First-principles data

Task: estimate the HSE result for a carbon atom occupying an antimony lattice site in tetragonal GaAlSb2 in P-4m2 (ordered alloy).
Answer: nearest-neighbor C-Al distance (charge state -1) 2.03 Å and off-center displacement of C (charge state -1) 0.04 Å